Calculated properties

Calculations on the (101) surface of TaP [I41md] (ending in half a plane of P over Ta and, on the other side, ending in half a plane of P over P and Ta) with r²SCAN yield a mean surface energy of 2.61 J/m² and a mean tensile surface stress averaged over directions of 2.1 N/m.

Calculations on a (0001) slab of NiZr5Sb3 [P63/mcm] (top layer Zr3Sb3, then Zr2Ni) with r²SCAN yield a work function of 3.85 eV.

Calculations on a (0 1 0) slab of ZnMgO2 [Pmc21] (top layer ZnO, then MgO) with r²SCAN yield a filled surface states above valence top of 0.15 eV and a tensile surface stress averaged over directions of -1.5 N/m.

With r²SCAN, we obtain for the (01-12) surface of NiFe(PO4)2 [R3] (ending in 2 Ni over 2 O) a work function of 6.87 eV.

Calculations on FeBAs2O6 [C2/c] with r²SCAN+U+rVV10 yield an exfoliation energy of 16.1 meV/Å², an exfoliation energy of 32 meV/atom, an exfoliation energy without relaxing the layer of 20.6 meV/Å² and a layer ionisation energy of 6.03 eV.

Calculations on O vacancy in SrLaInO4 [Pca21] (site 4a at 0.03 0.46 0.78) with r²SCAN with HSE06 band edges (remark: further charges may be stable) yield a transition level above valence band (+2/+1) of 2.46 eV, a transition level below conduction band (+2/+1) of 1.85 eV, a transition level above valence band (+1/0) of 2.70 eV and a transition level below conduction band (+1/0) of 1.61 eV.

Calculations on PbZrO3 [Pbam] with r²SCAN yield a nearest neighbours (Zr–O) of 2.04 Å and a nearest neighbours (Pb–O) of 2.41 Å.

Calculations on a random solid solution of Ta2V0.75Fe0.25O6 [P42/mnm] with r²SCAN+U yield a mixing energy of 0.0 meV/atom, an interaction parameter of 0.000 eV per shared site, a density of 8.11 g/cm³ and a volume above Vegard's law of 0.0 %.

With r²SCAN, we obtain for a (11-20) slab of BaTa2O11P2 [R-3m] (top layer a half-occupied layer of O, then BaTa2O5P2) a surface energy of 1.25 J/m2.

With HSE, we obtain for H_i in Hf3O3N2 [Cm] (remark: further charges may be stable) a transition level above valence band (+1/-1) of 2.96 eV and a transition level below conduction band (+1/-1) of 1.47 eV.

Calculations on a (1 0 0) slab of PbP7 [P21/c] (top layer P, then P and Pb, from the bulk band edges) with r²SCAN yield an electron affinity of 4.41 eV.

Calculations on Sc5SiSe4 [I4/m] with r²SCAN yield a volume of 20.5 Å³/atom.

With r²SCAN+rVV10 with HSE06 band edges, we obtain for Mg_Al in Al2BaTe4 [P4/nbm] (crystallographic site 2d, (x, y, z) = (0.75, 0.25, 0.5)) (remark: further charges may be stable) a unpaired electrons (charge 0) of 1 and a unpaired electrons (charge -1) of 0.00.

With r²SCAN with HSE06 band edges, we obtain for O_i in gurimite (barium orthovanadate) a zero phonon line (hole capture at charge -1) of 3.19 eV, a relaxation energy (hole capture at charge -1) of 2.27 eV, an emission peak if radiative (hole capture at charge -1) of 0.91 eV and an emission width at 300 K (hole capture at charge -1) of 0.86 eV.

With r²SCAN, we obtain for a (1 0 1) slab of RhPdCuS4 [Imma] (top layer a half-occupied layer of Rh, then Cu) a surface energy of 0.92 J/m2.

Calculations on Ta_i in TaMg2N3 [C2/m] with r²SCAN with HSE06 band edges (remark: further charges may be stable) yield a transition level above valence band (+2/+1) of 2.12 eV, a transition level below conduction band (+2/+1) of 0.01 eV, a transition level above valence band (+1/0) of 2.13 eV and a transition level below conduction band (+1/0) of 0.00 eV.